YInSe2 (Amm2)
functional: DFT (PBEsol)
Voigt–Reuss–Hill shear modulus: 38.98 GPa
modulus of elasticity (Hill average): 97.66 GPa
polycrystalline Poisson's ratio ν (Hill average): 0.253
v$_{L}$ (polycrystal): 4.277 km s⁻¹
polycrystalline shear wave velocity: 2.460 km s⁻¹
Debye temperature from elastic wave velocities: 284.8 K

Ra$_{2}$YSbO$_{6}$ (Fm-3m, cubic)
functional: r2SCAN meta-GGA
Voigt–Reuss–Hill shear modulus: 85.68 GPa
modulus of elasticity (Hill average): 213.5 GPa
polycrystalline Poisson's ratio ν (Hill average): 0.246
v$_{L}$ (polycrystal): 5.586 km s⁻¹
polycrystalline shear wave velocity: 3.243 km s⁻¹

SnGePb (P3m1, trigonal)
functional: PET-OMat-S (machine-learned potential)
Voigt–Reuss–Hill shear modulus: 10.49 GPa
modulus of elasticity (Hill average): 28.53 GPa
elastic modulus C$_{11}$: 45.04 GPa
elastic modulus C$_{12}$: 26.75 GPa
elastic modulus C$_{13}$: 27.43 GPa
elastic modulus C$_{33}$: 51.29 GPa

Rh$_{6}$GaSn (Cmmm, orthorhombic)
functional: MACE-MPA-0 (machine-learned potential)
Voigt–Reuss–Hill shear modulus: 78.54 GPa
modulus of elasticity (Hill average): 211.7 GPa
largest normal-mode wavenumber at the simulation cell's Brillouin-zone center: 228.8 cm^-1
ΔH$_{mix}$ relative to Rh$_{3}$Sn (I4/mmm) and Rh$_{3}$Ga (I4/mmm): 13.54 meV/atom
polycrystalline Poisson's ratio ν (Hill average): 0.348
v$_{L}$ (polycrystal): 5.444 km s⁻¹

Ag4TeS7 (P1)
functional: PET-OMat-S (machine-learned potential)
Voigt–Reuss–Hill shear modulus: 9.04 GPa
modulus of elasticity (Hill average): 23.68 GPa
largest normal-mode wavenumber at the simulation cell's Brillouin-zone center: 416.6 cm^-1
polycrystalline Poisson's ratio ν (Hill average): 0.309
v$_{L}$ (polycrystal): 2.698 km s⁻¹
polycrystalline shear wave velocity: 1.417 km s⁻¹

RbRhS2 (R-3m)
functional: PET-MAD-S 1.6 (machine-learned potential)
Voigt–Reuss–Hill shear modulus: 39.06 GPa
modulus of elasticity (Hill average): 98.88 GPa
elastic modulus C$_{11}$: 142.7 GPa
elastic modulus C$_{12}$: 45.01 GPa
elastic modulus C$_{13}$: 41.96 GPa
elastic modulus C$_{33}$: 99.56 GPa

Pb$_{3}$SnS$_{2}$Se$_{2}$ (Cmmm, orthorhombic)
functional: PET-MAD-S 1.6 (machine-learned potential)
Voigt–Reuss–Hill shear modulus: 25.35 GPa
modulus of elasticity (Hill average): 65.35 GPa
polycrystalline Poisson's ratio ν (Hill average): 0.289
v$_{L}$ (polycrystal): 3.441 km s⁻¹
polycrystalline shear wave velocity: 1.874 km s⁻¹
Debye temperature from elastic wave velocities: 205.7 K

ordered PbGeS$_{1.5}$Se$_{0.5}$ (R-3m, rhombohedral)
functional: DFT (PBEsol)
Voigt–Reuss–Hill shear modulus: 39.39 GPa
modulus of elasticity (Hill average): 97.88 GPa
elastic modulus C$_{11}$: 110.0 GPa
elastic modulus C$_{12}$: 27.66 GPa
elastic modulus C$_{13}$: 48.56 GPa
elastic modulus C$_{33}$: 101.5 GPa

BaSrH3Cl (C2/m)
functional: PET-OMat-S (machine-learned potential)
Voigt–Reuss–Hill shear modulus: 16.52 GPa
modulus of elasticity (Hill average): 42.44 GPa
polycrystalline Poisson's ratio ν (Hill average): 0.285
v$_{L}$ (polycrystal): 3.798 km s⁻¹
polycrystalline shear wave velocity: 2.084 km s⁻¹
Debye temperature from elastic wave velocities: 258.4 K

Au$_{4}$CaSb$_{2}$ (R-3m, rhombohedral)
functional: PET-OMAD-S (machine-learned potential)
Voigt–Reuss–Hill shear modulus: 5.84 GPa
modulus of elasticity (Hill average): 17.00 GPa
elastic modulus C$_{11}$: 103.8 GPa
elastic modulus C$_{12}$: 85.15 GPa
elastic modulus C$_{13}$: 36.88 GPa
elastic modulus C$_{33}$: 81.70 GPa

Ca$_{6}$GeO$_{8}$ (Fm-3m, cubic)
functional: PET-OMat-S+D3(BJ) (machine-learned potential)
Voigt–Reuss–Hill shear modulus: 72.01 GPa
modulus of elasticity (Hill average): 177.0 GPa
elastic modulus C$_{11}$: 212.7 GPa
elastic modulus C$_{12}$: 57.19 GPa
elastic modulus C$_{44}$: 68.42 GPa
polycrystalline Poisson's ratio ν (Hill average): 0.229

LiSr$_{2}$NTe (P4/mmm, tetragonal)
functional: DFT (PBEsol)
Voigt–Reuss–Hill shear modulus: 37.71 GPa
modulus of elasticity (Hill average): 90.47 GPa
elastic modulus C$_{11}$: 110.8 GPa
elastic modulus C$_{12}$: 22.57 GPa
elastic modulus C$_{13}$: 26.83 GPa
elastic modulus C$_{33}$: 81.08 GPa